DFT results

| crystal | space group | case | theory | remark | result |
|---|---|---|---|---|---|
| bare W(110) slab | - | surface W atom (bonded to H and 10 W, and to C and Al of the adsorbate; 0.1 Å above the adsorbate-free surface's top heavy atom) beside reacted AlMe3 (split into CH3Al (on W) and 2 × CH3 (on W)), 0.88 nm⁻² coverage | r2SCAN on r2SCAN+rVV10 geometries | other products may be lower | ground-state Bader charge of W 0.13 e; Bader atomic charge q(W) in the core-hole final state, hole charge counted -0.47 e |
| trimolybdenum silicide | Pm-3n, no. 223 | random vacancies on the Mo sublattice, Mo-site fraction 16%, overall site fraction 12.0/100 | PBEsol | - | typical Si–Si nearest-neighbor distance 4.01 angstrom; typical shortest Si–Mo distance for each Si atom 2.58 angstrom; typical Mo–Mo nearest-neighbor distance 2.43 angstrom |
| carbon | Fd-3m, no. 227 | N<sub>i</sub>, uncharged, spin magnetic moment 1 μ<sub>B</sub> | PBEsol (partly with r2SCAN force constants) + T-matrix and Boltzmann transport | the same calculation in r2SCAN missed its lab check; leaves out scattering by the defect's spin or reorientation; from a small supercell, whose images affect the defect strongly | k<sub>L</sub> (300 K, defect conc. 1e17 cm⁻³) 2300 W/(m K); κ<sub>ph</sub> (T = 300 K, n<sub>def</sub> = 1 × 10¹⁸ cm⁻³) 2220 W/(m K); κ<sub>lat</sub>(300 K) at a defect concentration of 1×10¹⁹ cm⁻³ 1720 W/(m K); 300 K lattice thermal conductivity at a defect density of 1E20 cm-3 841 W/(m K); lattice part of the thermal conductivity at room temperature with 1 × 10²¹ defects per cm³ 339 W/(m K) |
| the gas-phase dissociation AcOMe⁺ → CH3C(O)OCH2 + H⁺ | - | parent molecule: methyl acetate | ωB97M-V//ωB97X-D3(BJ) | not checked against measurements; a structure keeps a stray imaginary mode | reaction energy for dissociation at 0 K 7.56 eV |
| substitutional Ag at the Co site 3.0 Å below the Co/Si-terminated CoSi(100) surface | - | - | r2SCAN+rVV10 on rescaled rev-vdW-DF2 geometries | the same calculation in rev-vdW-DF2 missed its lab check on pure metals; the slab may have a lower magnetic state; the clean slab may be magnetic | incorporation energy of Ag in place of Co with respect to crystalline Ag and ferromagnetic crystalline Co 2.69 eV |
| amorphous In-Ga-Zn oxide (In:Ga:Zn = 4:2:3) | - | O atom (bonded to 1 In, 1 Ga and 2 Zn; 2.90 Å from the defect) at an O vacancy holding two H (charge 0; as two H on metals; the missing O was bonded to 4 In; nearest metals In at 2.1 Å, In at 2.2 Å, In at 2.6 Å, In at 2.6 Å and In at 3.3 Å) | r2SCAN | such values missed their lab check; a learned potential made the glass | ¹⁷O NMR quadrupolar coupling parameter C_Q -1.94 MHz; EFG tensor asymmetry 0.47 |
| gas-phase electron-impact dissociative ionization Co(CO)<sub>2</sub>(NO)(NH<sub>3</sub>) + e⁻ → NH<sub>3</sub>⁺ + Co(CO)<sub>2</sub>(NO) + 2e⁻ | - | - | PBE0-D3(BJ)//ωB97X-D3(BJ) | not checked against measurements | thermodynamic energy threshold E<sub>thr</sub> at 0 K 10.99 eV |
| fourth transition state in the aqueous cleavage of the Si-Si bond of SiH2(OH)-SiF3 (a cluster model of silicon) by F⁻ | - | 3 further explicit waters, etchant at 1 mol/L, associative path; at this point: Si-O forms and H transfer | B3LYP-D4/C-PCM | - | Si(central)–Si(leaving) bond length 4.139 angstrom; magnitude of the imaginary frequency ν‡ 1132 cm^-1 |
| substrate-free HfO<sub>2</sub> film 6 cation layers thick, cut parallel to the (001) plane of the monoclinic P21/c crystal | - | after adsorption of 2 HCl per 26 Å² on each of the two surfaces | one-shot HSE06 on r2SCAN+rVV10 orbitals and geometries | not checked against measurements; sensitive to the arrangement of H | ionisation energy change ΔIE from the bare film (bulk band-edge reference, two-face average) 1.17 eV |
| the aqueous cleavage of the Si-O bond of Si(OSiH3)2(CH3)-OSiH3 (a cluster model of a low-k organosilicate) by F⁻ | - | 3 further explicit waters, etchant at 1 mol/L, associative path | r2SCAN-D4/SMD//B3LYP-D4 | this method missed its lab check | Gibbs free energy of association of the separated reactants into the reactant complex at 25 °C 40.1 kJ/mol; Gibbs free energy of the first transition state (Si-F bond formation) relative to the separated reactants at 25 °C 54.0 kJ/mol; ΔG of the adduct intermediate with respect to the separate reactants at 25 °C 45.6 kJ/mol; Gibbs energy at 25 °C of the second transition state, where the silicon–oxygen bond breaks, referenced to infinitely separated reactants 74.7 kJ/mol; product-complex free energy at 25 °C, referenced to the free reactants 56.6 kJ/mol |
| amorphous oxide with a metal composition of In:Ga:Zn = 3:1:2 | - | nearest metal to an H on metal at an O vacancy holding one H (charge +1) | HSE06 ΔSCF on r2SCAN geometries | not checked against measurements; a learned potential made the glass; some sites include a lasting rearrangement of the glass | 1σ scatter in ΔE<sub>B</sub>(Zn 2p) over 8 sites where the atom is Zn 0.19 eV |
| amorphous oxide with a metal composition of In:Ga:Zn = 1:1:2 | - | O atom (bonded to 1 In and 2 Ga; 3.42 Å from the defect) at an O vacancy (charge +2; the missing O was bonded to 1 In, 1 Ga and 2 Zn; nearest metals Zn at 2.4 Å, In at 2.4 Å, Zn at 2.6 Å, Ga at 2.8 Å and Ga at 3.6 Å) | r2SCAN | such values missed their lab check; a learned potential made the glass; includes a lasting rearrangement of the glass | ¹⁷O NMR quadrupolar coupling parameter C_Q 4.43 MHz; EFG tensor asymmetry 0.87 |
| interstitial-type H defect in an electrode/dielectric/electrode stack of Mo(110) and amorphous Al<sub>2</sub>O<sub>3</sub> | - | at a depth of 2.7 Å into the electrode from interface 1, 8.9×10¹³ cm⁻² | r2SCAN | one site in one model | shortest bond distance from the H atom, to a neighboring Mo 1.84 angstrom; QTAIM atomic charge of H -0.56 e |
| gas-phase reaction AlH2F → AlH2 + F | - | - | a collision-limit estimate on r2SCAN-D4//PBE0-D3(BJ) with Lindemann falloff | not checked against measurements | log10 of the upper-bound first-order rate constant (s⁻¹) at 300 °C under 100 Pa of N<sub>2</sub> -45.5 |
| gas-phase ion-pair formation e⁻ + InH2(hmds) → InH2⁺ + hmds⁻ + e⁻ | - | hmds: bis(trimethylsilyl)amido | B2GP-PLYP-D3(BJ)//ωB97X-D3(BJ) | not checked against measurements | thermodynamic energy threshold E<sub>thr</sub> at 0 K 7.71 eV |
| the reaction CoCp2* + H* → Co(Cp)* + CpH* on Al/Co-terminated CoAl(110) | - | - | rev-vdW-DF2 | this method puts whole depositions too far uphill; the program warned about an electronic state | reaction energy relative to isolated adsorbed species, without coadsorbate interactions -1.41 eV |
| amorphous Si3N4 with 4.3 NH2 and 4.3 NH per nm² | - | reaction N-H* + Si(nPr)(OMe)3 → N-Si(nPr)(OMe)2* + MeOH (Si(nPr)(OMe)3 = trimethoxy(propyl)silane), 1.16 nm² cell, gas at 10 Pa | transition-state theory on optB88-vdW//r2SCAN+rVV10 | r2SCAN+rVV10 missed its lab check on sticking probabilities; its edge-sharing tetrahedra may be unusually reactive; one patch of a glass that a learned potential made; the slab has a lower form | activation energy for reaction out of the adsorbed state from the Arrhenius equation at 250 °C 1.28 eV; log10(k/s⁻¹) from the adsorbed state at 250 °C -1.4; log10 of the rate constant of the reverse reaction in s⁻¹ at 250 °C 0.3; base-10 logarithm of the reactive sticking coefficient, 250 °C -11.5 |
| surface-bound P2 on silicon-terminated tetragonal WSi<sub>2</sub>(112) | - | - | optB88-vdW//rev-vdW-DF2 | the same calculation in rev-vdW-DF2 missed its lab check; the surface itself rearranges | ΔE<sub>form</sub> (ref. PH<sub>3</sub>(g) and H<sub>2</sub>(g)) -1.88 eV |
| carbon on the oxygen site with added fluorine near the interface of a-Al<sub>2</sub>O<sub>3</sub> on a-InGaZnO<sub>4</sub> | - | depth in a-InGaZnO<sub>4</sub> = 6.3 Å, relative to interface 2 | HISS | one site in one model; includes a wider rearrangement of the stack; an unsure charge correction; not checked against measurements | passivation energy with respect to molecular F<sub>2</sub> for E<sub>F</sub> at midgap of amorphous InGaZnO<sub>4</sub> (exothermic < 0) -4.85 eV; reaction energy of passivation by HF with release of 1/2 H<sub>2</sub>, Fermi level at midgap of amorphous InGaZnO<sub>4</sub> (negative = exothermic) -1.81 eV |
| gaseous InMe3(PMe3) | - | name: trimethyl(trimethylphosphine)indium | ωB97M-V//ωB97X-D3(BJ) | - | carbon 2p content of the orbital vacated by vertical electron removal 76 %; indium 5p content of the orbital vacated by vertical electron removal 11 %; hydrogen 1s content of the orbital vacated by vertical electron removal 5 %; carbon 2s content of the orbital vacated by vertical electron removal 5 %; rms radius of the hole orbital for vertical ionization 2.1 angstrom |
| iridium | Fm-3m, no. 225 | under negative hydrostatic pressure | r2SCAN | not checked against measurements; in r2SCAN an instability sets in before the peak | theoretical isotropic tensile strength σ<sub>th</sub> (first peak in true stress) 52.7 GPa; nominal mean linear strain at the stress peak 14 %; theoretical strength σ<sub>th</sub> as a fraction of the triaxial elastic modulus 3B 0.046 |
| CuAu-type InGaAs<sub>2</sub> | - | Va<sub>In</sub>, total magnetic moment 2 μB for q = -1 and 1 μB for q = -2 | HSE06 | such energies were too low in their lab check | vertical excitation energy from the defect level to the CBM, initial charge state -2 0.28 eV; E<sub>em</sub> for hole capture at q = -2 (vertical, if radiative) 0.34 eV |
| Cu(111) (clean surface) | - | trichloro(cyclopentadienyl)hafnium adsorbed on a full inhibitor layer of butanethiol (bound by BuSH → C4H9S* + ½ H2; 6.1 per nm²), 1.48 nm² periodic slab, gas held at 10 Pa | transition-state theory on r2SCAN+rVV10 | not checked against measurements; with estimated vibrations | log₁₀ of the equilibrium fractional surface coverage of the undissociated molecule at 250 °C, reactions excluded -11.3 |
| uncovered (111) face of CoSi<sub>2</sub> with a terminal silicon–cobalt–silicon trilayer | - | C atom (in C3H5O; bonded to 3 H and C) of reacted EtCOOH (split into C3H5O (on Co and Si) and OH (on Si)), 0.91 nm⁻² coverage | RPBE ΔSCF on r2SCAN+rVV10 geometries | its lab check passed, but had no case like this; other products may be lower | carbon 1s electron binding energy below the Fermi level after calibration against a single experimental peak 284.47 eV |
| I⁺ fragment ion production via e⁻ + PtI<sub>2</sub> → PtI + I⁺ + 2e⁻ in the gas phase | - | - | B2GP-PLYP-D3(BJ)//ωB97X-D3(BJ) | not checked against measurements; includes a large, rough spin-orbit shift | thermodynamic energy threshold E<sub>thr</sub> at 0 K 12.87 eV |
| isolated Cu adatom on Ru(0001) whose top layer contains Ti at a fraction of 1/4 | - | - | RPBE | the same calculation in r2SCAN+rVV10 missed its lab check on metal adatoms; the added element's arrangement is assumed | E<sub>b</sub> of the adatom relative to the free atom (negative = bound) -3.000 eV |
| interstitial O at the coincidence interface of NiAl(110) with O-terminated α-quartz SiO2(0001) | - | solute coverage 1 atom per 1.74 nm², 15:8 coincidence cell, 30° rotation, SiO<sub>2</sub> strained 2.9% and 0.8% | PBEsol | not checked against measurements; an idealized interface, with no sites tried inside the SiO2; the partner has distorted | E<sub>seg</sub>,min (bulk interstitial reference in NiAl, negative = bound) -2.89 eV |
| (2×1)-reconstructed Si<sub>0.5</sub>Ge<sub>0.5</sub>(100) surface with one H bonded to each dimer atom and 4.9 HCl per nm² added afterward | - | recoil ejection of SiCl3 from the surface, SiCl<sub>3</sub> with 1 Si-Ge bond to the surface given 3.918 eV of translational energy straight out along the normal, its Si starting 1.18 Å under the highest atom, single run in a 1.22 nm² cell at 0 K | r2SCAN molecular dynamics | - | max. displacement in the slab as the SiCl<sub>3</sub> group gets clear 1.36 angstrom |
| amorphous oxide with a metal composition of In:Ga:Zn = 1:3:6 | - | O atom (bonded to 1 In, 1 Ga and 1 Zn; 3.29 Å from the defect) at an O vacancy (charge 0; the missing O was bonded to 1 In, 2 Ga and 1 Zn; nearest metals Ga at 1.7 Å, Ga at 1.7 Å, Zn at 1.8 Å, In at 2.7 Å and Ga at 3.2 Å) | LAK on r2SCAN geometries | such values missed their lab check; a learned potential made the glass | ¹⁷O NMR quadrupolar coupling parameter C_Q 5.53 MHz |
| bare Cu(111) as against amorphous SiO<sub>2</sub> with 4.1 × 10¹⁴ OH/cm² | - | initial uptake of tetrakis(dimethylamido)zirconium after the inhibitor butanethiol (100 Pa; a layer with a one-molecule gap in each cell wherever it stays), precursor partial pressure 10 Pa | transition-state theory on optB88-vdW//r2SCAN+rVV10 (no better than guessing on published processes) | r2SCAN+rVV10 missed its lab check on sticking probabilities; first steps on ideal surfaces, not a film's selectivity; one patch of a glass that a learned potential made; the limits are for a further step that takes 1 s or no time; the slab has a lower form; this approach missed its lab check on selectivity; uptake on SiO2 may be too high | lower limit of log_10[R<sub>uptake</sub>(Cu(111))/R<sub>uptake</sub>(SiO<sub>2</sub>)] at 150 °C -27.1; lower limit of log_10[R<sub>uptake</sub>(Cu(111))/R<sub>uptake</sub>(SiO<sub>2</sub>)] at 250 °C -23.5; upper estimate of log10 of the uptake rate on Cu(111) relative to SiO<sub>2</sub> at 150 °C -25.6; upper estimate of log10 of the uptake rate on Cu(111) relative to SiO<sub>2</sub> at 250 °C -22.4 |
| clean (001)-oriented C54 TiSi<sub>2</sub> surface | - | surface Ti atom (bonded to 9 Si, and to N of the adsorbate; 2.1 Å below the adsorbate-free surface's top heavy atom) beside reacted NF3 (split into N (on Si and Ti), F (on Si) and 2 × F (on Ti)), 0.64 nm⁻² coverage | PBEsol ΔSCF on r2SCAN+rVV10 geometries | its lab check passed, but had no case like this; the thin slab distorts; the surface is metastable, as it has a lower form; other products may be lower | ΔE<sub>B</sub>(Ti 2p3/2) relative to the substrate line 0.29 eV |
| titanium nitride | Fm-3m, no. 225 | biaxial tension, ε<sub>xx</sub> = ε<sub>yy</sub>, σ<sub>zz</sub> = 0, z ⊥ (110) | r2SCAN | run without spin, though a magnetic state lies lower at the highest stress | in-plane Cauchy stress (σ<sub>1</sub> + σ<sub>2</sub>)/2 under 0.8% biaxial strain 4.92 GPa; in-plane Cauchy stress (σ<sub>1</sub> + σ<sub>2</sub>)/2 under 2% biaxial strain 11.7 GPa; in-plane Cauchy stress (σ<sub>1</sub> + σ<sub>2</sub>)/2 under 4% biaxial strain 21.6 GPa; in-plane Cauchy stress (σ<sub>1</sub> + σ<sub>2</sub>)/2 under 6% biaxial strain 30.0 GPa; in-plane Cauchy stress (σ<sub>1</sub> + σ<sub>2</sub>)/2 under 8% biaxial strain 37.4 GPa |